Simulation summary

compound & symmetry & case & functional & remark & result \\
\hline
D019 Rh$_{3}$Mo & - & (10-11) single crystal, transport along [-12-10], fully diffuse surface scattering (p = 0) & r2SCAN + a Boltzmann size-effect model & not checked against measurements; its bulk resistivity comes from a calculation that missed its lab check & ρ(295 K) of a square wire, w = h = 5 nm 39.4 μΩ cm; ρ(295 K) of a square wire, w = h = 10 nm 29.8 μΩ cm; ρ(295 K) of a square wire, w = h = 20 nm 24.8 μΩ cm \\
CdCu$_{2}$ Laves phase & P6$_{3}$/mmc & no grain boundaries, completely diffuse surface scattering, orientation average & PBEsol + a Boltzmann size-effect model & not checked against measurements; its bulk resistivity comes from a calculation that missed its lab check & ρ(295 K) of a square wire, w = h = 5 nm 25.6 μΩ cm; ρ(295 K) of a square wire, w = h = 10 nm 16.2 μΩ cm; ρ(295 K) of a square wire, w = h = 20 nm 11.4 μΩ cm; ρ(295 K) of a square wire, w = h = 50 nm 8.53 μΩ cm \\
Ru$_{2}$B$_{3}$ & P6$_{3}$/mmc & (11-20) single crystal, transport along [1-100], fully diffuse surface scattering (p = 0) & r2SCAN + a Boltzmann size-effect model & not checked against measurements; its bulk resistivity comes from a calculation that missed its lab check & ρ(295 K) of a square wire, w = h = 5 nm 28.9 μΩ cm; ρ(295 K) of a square wire, w = h = 10 nm 16.4 μΩ cm; ρ(295 K) of a square wire, w = h = 20 nm 10.1 μΩ cm \\
Au$_{2}$YSi$_{2}$ & I4/mmm & (001) single crystal, in-plane transport perpendicular to [100], fully diffuse surface scattering (p = 0) & r2SCAN + a Boltzmann size-effect model & not checked against measurements; its bulk resistivity comes from a calculation that missed its lab check & ρ(295 K) of a square wire, w = h = 5 nm 53.0 μΩ cm; ρ(295 K) of a square wire, w = h = 10 nm 35.3 μΩ cm; ρ(295 K) of a square wire, w = h = 20 nm 26.5 μΩ cm \\
Li2AgSn & F-43m & (111) top surface, current in that plane and perpendicular to [10-1], single crystal with fully diffuse surfaces & r2SCAN + a Boltzmann size-effect model & not checked against measurements; its bulk resistivity comes from a calculation that missed its lab check & ρ(295 K) of a square wire, w = h = 5 nm 33.0 μΩ cm; ρ(295 K) of a square wire, w = h = 10 nm 20.8 μΩ cm; ρ(295 K) of a square wire, w = h = 20 nm 14.7 μΩ cm \\
hexagonal Laves phase Be$_{2}$Re & - & no grain boundaries, completely diffuse surface scattering, orientation average & r2SCAN + a Boltzmann size-effect model & not checked against measurements; its bulk resistivity comes from a calculation that missed its lab check & ρ(295 K) of a square wire, w = h = 5 nm 35.0 μΩ cm; ρ(295 K) of a square wire, w = h = 10 nm 24.9 μΩ cm; ρ(295 K) of a square wire, w = h = 20 nm 19.9 μΩ cm; ρ(295 K) of a square wire, w = h = 50 nm 17.1 μΩ cm \\
Ag$_{5}$Sr & P6/mmm & no grain boundaries, completely diffuse surface scattering, orientation average & PBEsol + a Boltzmann size-effect model & not checked against measurements; its bulk resistivity comes from a calculation that missed its lab check & ρ(295 K) of a square wire, w = h = 5 nm 32.7 μΩ cm; ρ(295 K) of a square wire, w = h = 10 nm 20.0 μΩ cm; ρ(295 K) of a square wire, w = h = 20 nm 13.5 μΩ cm; ρ(295 K) of a square wire, w = h = 50 nm 9.58 μΩ cm \\
Al$_{3}$Ru$_{2}$ & I4/mmm & (101) single crystal, in-plane transport perpendicular to [010], fully diffuse surface scattering (p = 0) & r2SCAN + a Boltzmann size-effect model & not checked against measurements; its bulk resistivity comes from a calculation that missed its lab check & ρ(295 K) of a square wire, w = h = 5 nm 99.3 μΩ cm; ρ(295 K) of a square wire, w = h = 10 nm 58.6 μΩ cm; ρ(295 K) of a square wire, w = h = 20 nm 38.6 μΩ cm \\